Calculated properties

| Compound | System | Method | Remark | Result |
|---|---|---|---|---|
| clean Mo(110) surface | reaction Ru(tmm)(CO)3 → Ru(tmm)(CO)2* + CO* (Ru(tmm)(CO)3 = tricarbonyl(trimethylenemethane)ruthenium) at a full inhibitor layer of trimethoxy(propyl)silane (bound by Si(nPr)(OMe)3 → SiC5H13O2* + CH2O* + ½ H2; 2.0 per nm²), less one molecule per cell,, cell footprint 1.54 nm² | rev-vdW-DF2//r²SCAN+rVV10 | not checked against measurements; the inhibitors move aside, over an unknown barrier | transition-state energy relative to the separated reactants -4.24 eV; activation energy Ea referenced to the adsorbed state 0.63 eV; ΔETS, inhibited minus uninhibited surface, each at its best site 0.51 eV; ΔE_rxn (separated reactants → adsorbed products) -4.25 eV |
| monoclinic HfO2(001) film with TaN(001) top and bottom electrodes | model's 20 O atoms bonded to two Hf and one Ta in the monoclinic HfO2(001) in a stack | PBEsol on r²SCAN geometries | atoms' shifts narrowly missed their lab check; one small model of the interface; the stack has a lower, rebuilt form; the shift's zero is unsure by a few tenths of an eV | mean ΔEB(O 1s) (initial state, relative to mean EB at 3–5.5 Å from the metal in monoclinic HfO2(001)) -0.22 eV; lowest O 1s binding-energy shift in the initial-state approximation, with respect to the average for atoms 3–5.5 Å from the metal in monoclinic HfO2(001) -0.57 eV; maximum O 1s BE shift without core-hole screening, w.r.t. the mean for the region of m-HfO2(001) lying 3 to 5.5 Å from the metal 0.10 eV |